[r2SCAN molecular dynamics] dimerized Ge(100) (2×1) with a single Cl chemisorbed on every dimer atom, one impact of a neutral 25 eV Ar atom, incident along the normal, on a line that passes 0.90 Å from Cl 2.0 Å above the top and 0.65 Å from Ge at the top, slab at 0 K (remark: not checked against measurements; one trajectory, not a mean): KE of reflected Ar = 2.16 eV, retained energy fraction of reflected Ar = 8.6 %, polar exit angle θf of scattered Ar, measured from the normal = 35 °, θ_scat of reflected Ar (measured from the incident direction) = 145 °
[r2SCAN molecular dynamics] Cu(111) loaded with 9.1 Cl per nm², starting from the bare surface, one impact of a neutral 35 eV Ar atom, incident along the normal, aimed at a point 0.1 Å from the middle of the widest gap between the top atoms, on a line that passes 0.09 Å from Cu 0.5 Å below the top and 1.39 Å from Cu 2.5 Å below the top, slab at 0 K (remark: not checked against measurements; one trajectory, not a mean): KE of reflected Ar = 4.13 eV, retained energy fraction of reflected Ar = 11.8 %, polar exit angle θf of scattered Ar, measured from the normal = 2 °, θ_scat of reflected Ar (measured from the incident direction) = 178 °
[r2SCAN molecular dynamics] MoS2 monolayer, one impact of a neutral 50 eV Ar atom, incident at 75° from the normal, on a line that passes 1.18 Å from S at the top and 0.63 Å from S at the top, slab at 0 K (remark: not checked against measurements; one trajectory, not a mean): KE of reflected Ar = 45.22 eV, retained energy fraction of reflected Ar = 90.4 %, polar exit angle θf of scattered Ar, measured from the normal = 73 °, θ_scat of reflected Ar (measured from the incident direction) = 32 °
[r2SCAN molecular dynamics] clean (110) surface of tungsten, one impact of a neutral 50 eV Ar atom, incident along the normal, on a line that passes 1.57 Å from W at the top and 1.69 Å from W at the top, slab at 0 K (remark: one trajectory, not a mean): KE of reflected Ar = 13.42 eV, retained energy fraction of reflected Ar = 26.8 %, polar exit angle θf of scattered Ar, measured from the normal = 7 °, θ_scat of reflected Ar (measured from the incident direction) = 173 °
[r2SCAN molecular dynamics] fluorinated monoclinic HfO2(-111) surface with 18.3 F atoms per nm², one impact of a neutral 25 eV Ar atom, incident at 55° from the normal, on a line that passes 1.61 Å from F 1.2 Å above the top and 1.79 Å from F 0.3 Å above the top, slab at 0 K (remark: not checked against measurements; one trajectory, not a mean): KE of reflected Ar = 6.07 eV, retained energy fraction of reflected Ar = 24.3 %, polar exit angle θf of scattered Ar, measured from the normal = 16 °, θ_scat of reflected Ar (measured from the incident direction) = 116 °
[r2SCAN molecular dynamics] bare Si0.5Ge0.5(100), with buckled dimers (p(2×2)), one impact of a neutral 35 eV Ar atom, incident along the normal, aimed at a point 0.1 Å from the highest atom, which is Ge, on a line that passes 0.09 Å from Ge at the top and 1.84 Å from Ge 1.7 Å below the top, slab at 0 K (remark: not checked against measurements; the slab is thin for this impact; one trajectory, not a mean): KE of reflected Ar = 2.79 eV, retained energy fraction of reflected Ar = 8.0 %, polar exit angle θf of scattered Ar, measured from the normal = 21 °, θ_scat of reflected Ar (measured from the incident direction) = 159 °
[r2SCAN molecular dynamics] Mo(110) with 0.5 ML O in threefold hollows, (2×1), one impact of a neutral 15 eV Ar atom, incident along the normal, aimed at a point 0.1 Å from the highest Mo atom, on a line that passes 1.77 Å from O 1.1 Å above the top and 1.78 Å from O 1.1 Å above the top, slab at 0 K (remark: not checked against measurements; one trajectory, not a mean): KE of reflected Ar = 5.52 eV, retained energy fraction of reflected Ar = 36.8 %, polar exit angle θf of scattered Ar, measured from the normal = 41 °, θ_scat of reflected Ar (measured from the incident direction) = 139 °
[r2SCAN molecular dynamics] Si(100)-(2×1), with one H on each dimer atom, after adding 2.5 HCl per nm², one impact of a neutral 25 eV Ar atom, incident along the normal, on a line that passes 0.89 Å from H 0.8 Å below the top and 0.40 Å from Si 2.1 Å below the top, slab at 0 K (remark: not checked against measurements; one trajectory, not a mean): KE of reflected Ar = 0.96 eV, retained energy fraction of reflected Ar = 3.8 %, polar exit angle θf of scattered Ar, measured from the normal = 14 °, θ_scat of reflected Ar (measured from the incident direction) = 166 °
[r2SCAN molecular dynamics] β-Si3N4(0001) with 6.0 F per nm² and 6.0 NH per nm², one impact of a neutral 50 eV Ar atom, incident along the normal, aimed at a point 0.1 Å from the highest Si atom, on a line that passes 0.93 Å from F 1.1 Å above the top and 0.10 Å from Si 0.1 Å below the top, slab at 0 K (remark: not checked against measurements; one trajectory, not a mean): KE of reflected Ar = 2.97 eV, retained energy fraction of reflected Ar = 5.9 %, polar exit angle θf of scattered Ar, measured from the normal = 16 °, θ_scat of reflected Ar (measured from the incident direction) = 164 °
[r2SCAN molecular dynamics] single-silanol α-cristobalite SiO2(101) (4.9 nm⁻²) dosed with 2.5 nm⁻² HF, one impact of a neutral 50 eV Ar atom, incident along the normal, on a line that passes 1.30 Å from O 1.1 Å below the top and 0.26 Å from Si 2.1 Å below the top, slab at 0 K (remark: not checked against measurements; one trajectory, not a mean): KE of reflected Ar = 1.06 eV, retained energy fraction of reflected Ar = 2.1 %, polar exit angle θf of scattered Ar, measured from the normal = 36 °, θ_scat of reflected Ar (measured from the incident direction) = 144 °